According to r²SCAN, O interstitial in low-density amorphous InGaZnO4 (5.53 g/cm³) (at a site where it rests at charge 0 as a peroxide ion, with O bonded to Zn at 2.05 Å, Zn at 2.05 Å, Zn at 2.35 Å, and O bonded to Zn at 2.14 Å, In at 2.20 Å, In at 2.26 Å) (remark: a learned potential made the glass; not checked against measurements, and a related check on crystals missed; the RPA puts such levels lower in energy; one site in one model) has a transition level below conduction band (0/-2) of 0.82 eV.